First-principles data

When EuPdPtAl₂ (space group P4/nmm, tetragonal) is calculated with r2SCAN, the ΔE_f is -1.00 eV per atom.